DFT results

With RPBE harmonic vibrations, we obtain for Ag3Pd/Ag(111), 25 °C a frequency of the M–CO stretching mode for atop-bound CO of 404 cm⁻¹.